We ran PET-OMat-S (machine-learned potential) on orthorhombic PdNi$_2$Co$_2$Si$_{10}$ (space group Imm2) and found that its shear modulus (Hill average) is 39.44 GPa, its Young's modulus (Hill average) is 108.6 GPa, its highest zone-centre vibration of the computed cell is 400.6 cm⁻¹, its energy of mixing from Co2Ni3Si10 and Co2Pd3Si10 in the Immm structure is 4.286 meV/atom, its Poisson's ratio (Hill average) is 0.377 and its longitudinal speed of sound in a polycrystal is 6.278 km/s.
When tetragonal barium indate (space group P4/mmm) is calculated with PBEsol, the shear modulus (Hill average) is 28.60 GPa, the Young's modulus (Hill average) is 78.63 GPa, the elastic constant C11 is 160.1 GPa and the elastic constant C12 is 151.6 GPa.
We ran SevenNet-l3i5 (machine-learned potential) on tetragonal AlMoCrV$_3$ (space group I4/mmm) and found that its shear modulus (Hill average) is 53.11 GPa, its Young's modulus (Hill average) is 146.9 GPa, its highest zone-centre vibration of the computed cell is 340.1 cm⁻¹, its energy of mixing from V3Cr2Al and V3Mo2Al in the P4/mmm structure is 15.94 meV/atom, its Poisson's ratio (Hill average) is 0.383 and its longitudinal speed of sound in a polycrystal is 6.544 km/s.
When tetragonal Cu$_3$Ni$_4$ (space group I4/mmm) is calculated with EAM (force field), the shear modulus (Hill average) is 66.66 GPa, the Young's modulus (Hill average) is 176.3 GPa, the elastic constant C11 is 276.1 GPa, the elastic constant C12 is 78.53 GPa, the elastic constant C13 is 142.3 GPa and the elastic constant C33 is 212.4 GPa.
We ran LDA on tetragonal In$_2$SiS (space group P$\bar{4}$m2) and found that its shear modulus (Hill average) is 25.39 GPa, its Young's modulus (Hill average) is 66.28 GPa, its elastic constant C11 is 102.6 GPa, its elastic constant C12 is 32.15 GPa, its elastic constant C13 is 45.64 GPa and its elastic constant C33 is 65.00 GPa.
When tetragonal Al$_4$Ag$_4$Cu (space group I4/mmm) is calculated with PET-OMat-S (machine-learned potential), the shear modulus (Hill average) is 23.98 GPa, the Young's modulus (Hill average) is 66.06 GPa, the elastic constant C11 is 116.4 GPa, the elastic constant C12 is 80.13 GPa, the elastic constant C13 is 74.57 GPa and the elastic constant C33 is 117.6 GPa.
We ran MACE-MPA-0 (machine-learned potential) on CrVO4-type indium vanadate and found that its shear modulus (Hill average) is 37.91 GPa, its Young's modulus (Hill average) is 97.00 GPa, its Poisson's ratio (Hill average) is 0.279, its longitudinal speed of sound in a polycrystal is 5.304 km/s, its transverse speed of sound in a polycrystal is 2.935 km/s and its elastic Debye temperature is 399.7 K.
We ran PET-OMat-S (machine-learned potential) on hexagonal Ti$_4$C$_3$As (space group P6$_3$/mmc) and found that its shear modulus (Hill average) is 122.3 GPa, its Young's modulus (Hill average) is 304.2 GPa, its elastic constant C11 is 345.3 GPa, its elastic constant C12 is 124.4 GPa, its elastic constant C13 is 123.5 GPa and its elastic constant C33 is 348.1 GPa.
When monoclinic MoTi$_3$Hf$_2$Si$_4$ (space group Pm) is calculated with PET-OMat-S (machine-learned potential), the shear modulus (Hill average) is 103.0 GPa, the Young's modulus (Hill average) is 252.2 GPa, the highest zone-centre vibration of the computed cell is 460.7 cm⁻¹, the energy of mixing from Hf5MoSi4 and Ti5MoSi4 in the P4/m structure is 37.99 meV/atom, the Poisson's ratio (Hill average) is 0.224 and the longitudinal speed of sound in a polycrystal is 6.285 km/s.
When rhombohedral Bi$_3$In$_3$Se$_7$S (space group R3m) is calculated with PET-OMAD-S (machine-learned potential), the shear modulus (Hill average) is 10.89 GPa, the Young's modulus (Hill average) is 30.40 GPa, the highest zone-centre vibration of the computed cell is 248.0 cm⁻¹, the energy of mixing from In3Bi3Se8 and In3Bi3S8 in the R-3m structure is 1.865 meV/atom, the Poisson's ratio (Hill average) is 0.396 and the longitudinal speed of sound in a polycrystal is 3.178 km/s.
We ran Stillinger-Weber (force field) on Cd2Zn5HgS2Te6 (space group Amm2) and found that its shear modulus (Hill average) is 23.48 GPa, its Young's modulus (Hill average) is 62.09 GPa, its highest zone-centre vibration of the computed cell is 408.3 cm⁻¹, its energy of mixing from CdHg3STe3 and CdZn3STe3 in the Pmm2 structure is 1.604 meV/atom, its Poisson's ratio (Hill average) is 0.322 and its longitudinal speed of sound in a polycrystal is 3.905 km/s.
We ran MACE-MPA-0 (machine-learned potential) on GdYPd6In (space group P3m1) and found that its shear modulus (Hill average) is 20.02 GPa, its Young's modulus (Hill average) is 56.28 GPa, its highest zone-centre vibration of the computed cell is 241.2 cm⁻¹, its energy of mixing from Gd2Pd6In and Y2Pd6In in the P-3m1 structure is 0.876 meV/atom, its Poisson's ratio (Hill average) is 0.405 and its longitudinal speed of sound in a polycrystal is 3.637 km/s.